When Ga4O7Sr (C2/c) is calculated with r²SCAN, the ΔEf is -2.32 eV atom⁻¹.

When BP (P4_2/mnm) is calculated with r²SCAN, the ΔEf is -0.34 eV atom⁻¹. Experiment gives BP (cubic, F-43m) a formation enthalpy of -27.6 kcal/mol (298 K).

When Rb2LiCoCl6 (P-3m1) is calculated with HSE06, the ΔEf is -1.61 eV atom⁻¹.

We ran PET-OMat-S (machine-learned potential) on CuCdGaS3 (Cm) and found that its ΔEf is -0.58 eV atom⁻¹.

We ran LDA on LiH3O2 (C2/m) (remark: doubtful: it includes the strain energy of another functional's geometry) and found that its ΔEf is -1.54 eV atom⁻¹. As measured, it has a formation enthalpy of -188.77 kcal/mol, or -1.3643 eV/atom (single crystal, 298 K).

When In2S3 (P2_1/m) is calculated with r²SCAN (remark: doubtful: it includes the strain energy of another functional's geometry), the ΔEf is -0.75 eV atom⁻¹. When In2S3 (I41/amd) is measured, the formation enthalpy is -355.8 kJ/mol (298 K).

We ran WC on AuPt5V4 (P4/mmm) (remark: doubtful: it includes the strain energy of another functional's geometry) and found that its ΔEf is -0.49 eV atom⁻¹.

We ran LDA on a 2D sheet of Nb2Se (P4/nmm) (1 layer thick) (remark: doubtful: it includes the strain energy of another functional's geometry) and found that its ΔEf is -0.51 eV atom⁻¹.